DFT results

| Formula | Space group | Theory | Remark | Energy of mixing from BiSe and YSe in the Fm-3m structure [meV/atom] |
|---|---|---|---|---|
| BiY₃Se₄ | No. 221 | MACE-MPA-0 (machine-learned potential) | doubtful: the cell and its end members may not have kept one structure | 67.01 |